r2SCAN meta-GGA gives a nearest-neighbor Ga_{i}–In_{Ga} pair in hexagonal gallium nitride (charge state +1) a net Bader charge of one nitrogen atom located 3.3 Å from the centre of the defect of -1.59 e, a net Bader charge of one nitrogen atom located 3.4 Å from the centre of the defect of -1.60 e, a net Bader charge of one nitrogen atom located 3.5 Å from the centre of the defect of -1.59 e, a net Bader charge of one gallium atom located 3.8 Å from the center of the defect, for the lower-valued of 2 kinds of site there of 1.32 e, a Bader charge of one Ga atom 3.8 Å from the defect center (higher value of the 2 types at that distance) of 1.59 e and a net Bader charge of one gallium atom located 3.9 Å from the centre of the defect of 1.57 e.